Calculations on SrZn6Ga4 (space group P-6m2) with r²SCAN yield a formation energy per atom of -0.15 eV per atom.

Calculations on Hf₅NbRh₄ (space group P4/mmm) with r²SCAN yield an average volume per atom of 17.7 Å3/atom.

Calculations on La₂PdIn₂ (space group C2/m) with r²SCAN yield a zz component of the Pd electric-field-gradient tensor in its principal axis system of -14.5 ×10²¹ V/m², a quadrupole asymmetry parameter for palladium of 0.72, an absolute value of the nuclear quadrupole coupling constant of palladium of 231 MHz and a highest zero-field quadrupole resonance frequency of the Pd nuclei of 64.0 MHz.

Calculations on Zr₆Au₁₆Al₇ (space group Fm3̄m) with r²SCAN yield a DOS at EF with SOC of 0.28 per eV per atom.

Calculations on SrSb5 (space group C2/m) with r2SCAN+rVV10 yield an orbital-resolved DOS at EF for Sr 4d (eV⁻¹ per Sr atom) of 0.22, an orbital-resolved DOS at EF for Sb 5s (eV⁻¹ per Sb atom) of 0.043 and an orbital-resolved DOS at EF for Sb 5p (eV⁻¹ per Sb atom) of 0.34.

With r²SCAN, we obtain for Ag3AsSe3 (space group R3c) an ab-plane effective electron mass of 0.44 m0 and a me*[001] of 0.45 m0.

With r2SCAN+rVV10, we obtain for Rb₂Se₂S (space group Cmc2₁) an energy above the hull (EAH) of 32 meV per atom, an atomisation energy per atom of 2.97 eV per atom and a crystal density of 3.69 g/cm^3.

With r²SCAN, we obtain for CsLiAc2O4 (space group Cmcm) an electron effective mass along the a axis of 0.43 m0, a conduction-band effective mass along b of 0.98 m0 and a me*[001] of 1.3 m0.

Calculations on HfIrCuIn (space group F4̄3m) with r²SCAN yield an average volume per atom of 16.7 Å3/atom.

Calculations on FeCoIr2 (space group I-4m2) with r²SCAN yield a R(450 nm) of 69 %, a R(550 nm) of 66 %, a R(633 nm) of 64 % and a R(650 nm) of 64 %.

Calculations on Y₆PSe₅ (space group C2/m) with r²SCAN yield a ħω_p (intraband, unscreened) of 3.51 eV, a minimum Drude plasma frequency over polarization directions of 3.00 eV, a lowest plasmon energy ħω_pl of 16.84 eV, a plasmonic quality factor −ε1/ε2 at 633 nm of 1.2, a solar absorptance of an opaque sample of 43 % and a visible transmittance T_vis at a film thickness of 10 nm of 76 %.

With r2SCAN+rVV10, we obtain for lithium yttrium bromide (space group C2) a 4d orbital population per Y atom (occupied states) of 1.7, a 4p orbital population per Br atom (occupied states) of 5.5 and a bromine 4p band centre (filled states only, valence band top at zero) of -1.31 eV.

With r2SCAN+rVV10, we obtain for C₂₄H₂₈B₂N₁₆O₂Sr (space group P1̄) a 2p orbital population per B atom (occupied states) of 1.5, a boron 2p band centre (filled states only, valence band top at zero) of -6.70 eV, a 2p orbital population per C atom (occupied states) of 2.7, a carbon 2p band centre (filled states only, valence band top at zero) of -4.77 eV, a 2p orbital population per O atom (occupied states) of 5.1 and an oxygen 2p band centre (filled states only, valence band top at zero) of -3.47 eV.

Calculations on La₂Pt₄Ga₃Ge (space group P4̄m2) with r²SCAN yield an orbital-resolved DOS at EF for Ge 4p (eV⁻¹ per Ge atom) of 0.23.

Calculations on KLiPtBr₆ (space group P312) with r2SCAN+rVV10 yield a m*_DOS (electrons) of 6.8 m0, an effective density of states in the conduction band at 300 K of 4.5e+20 cm⁻³, an energy separation to the next conduction band of 0.09 eV, a hole effective mass mh* of 3.5 m0, a mh* (DOS) of 5.8 m0 and an effective density of states in the valence band at 300 K of 3.5e+20 cm⁻³.

Calculations on PrRh2Si2 (space group I4/mmm) with r²SCAN yield a C11 of 251 GPa, a C12 of 128 GPa, a C13 of 92.2 GPa, a C33 of 196 GPa, a C44 of 104 GPa and a C66 of 128 GPa.